Computed values

AgZnCdTlS4 (I-4) by SOGGA => formation energy from the elements -0.4 eV atom⁻¹